At the PBEsol+DMFT level, the point defect Mo_Ta in M-YTaO4 (25% Mo) shows a maximum long-time d-shell magnetic moment in the paramagnetic phase of 0.878 Bohr magnetons and a largest instantaneous d-shell moment m_inst of 1.637 Bohr magnetons. According to PBEsol+DMFT, the point defect Al_Mo in a sheet of MoTe2 (25% Al) has a maximum long-time d-shell magnetic moment in the paramagnetic phase of 0.522 Bohr magnetons and a largest instantaneous d-shell moment m_inst of 1.869 Bohr magnetons. According to PBEsol+DMFT, V substituting for Ta in Ta2CrMn3 (R-3m) (1 in 8) has a maximum long-time d-shell magnetic moment in the paramagnetic phase of 0.858 Bohr magnetons and a largest instantaneous d-shell moment m_inst of 2.193 Bohr magnetons. According to PBEsol+DMFT, Rh4Ni (R-3m) has a maximum long-time d-shell magnetic moment in the paramagnetic phase of 0.285 Bohr magnetons, a largest instantaneous d-shell moment m_inst of 1.313 Bohr magnetons and a m*/m_band of 1.431. According to PBEsol+DMFT, Nb substituting for Ta in ScTaFe4 (F-43m) (1 in 4) has a maximum long-time d-shell magnetic moment in the paramagnetic phase of 0.922 Bohr magnetons and a largest instantaneous d-shell moment m_inst of 2.022 Bohr magnetons. According to PBEsol+DMFT, the neutral point defect V_Mo (next to 6 S) in Mo3S3Se2Te (P3m1) (36-atom cell) has a maximum long-time d-shell magnetic moment in the paramagnetic phase of 0.240 Bohr magnetons and a largest instantaneous d-shell moment m_inst of 1.755 Bohr magnetons. According to PBEsol+DMFT, the (11-20) La2NiCuGe2 surface (P-6m2) (4.2 Å film) has a maximum long-time d-shell magnetic moment in the paramagnetic phase of 0.189 Bohr magnetons, a largest instantaneous d-shell moment m_inst of 1.003 Bohr magnetons and a m*/m_band of 1.195. According to PBEsol+DMFT, the point defect Au_Pt in Pt2Ni3 (R-3m) (12.5% Au) has a maximum long-time d-shell magnetic moment in the paramagnetic phase of 0.500 Bohr magnetons and a largest instantaneous d-shell moment m_inst of 1.065 Bohr magnetons.